Simulation summary

Compound & Symmetry & System & Method & Remark & Result \\
\hline
monoclinic hafnium dioxide & P2$_{1}$/c & missing O atom (V$_\text{O}$), charge +1, spin 1/2, on the O site with 3 Hf at a mean 2.08 Å, about C1 symmetry, nucleus: O with 4 Hf at 2.11 to 2.29 Å, 6.03 Å from the atom with the most spin & r2SCAN on HSE06 geometries & in a test radical the isotropic part was over 25% off the all-electron value & Fermi contact hyperfine coupling a$_{iso}$ of ¹⁷O -14.7 MHz; anisotropic ¹⁷O hyperfine coupling constant b (A∥ = a + 2b) -1.61 MHz \\
α-quartz silicon dioxide & P3$_{2}$21 & Sb replacing Si (Sb$_\text{Si}$), charge 0, spin 1/2, about C1 symmetry, nucleus: O with 1 Si at 1.61 Å and 1 Sb at 1.91 Å, 1.91 Å from the atom with the most spin & PBEsol on HSE06 geometries & - & Fermi contact hyperfine coupling a$_{iso}$ of ¹⁷O -46.6 MHz; anisotropic ¹⁷O hyperfine coupling constant b (A∥ = a + 2b) -4.21 MHz; eQV_zz/h at the ¹⁷O nucleus -6.45 MHz; Voronoi spin population of the atom 0.027 electrons \\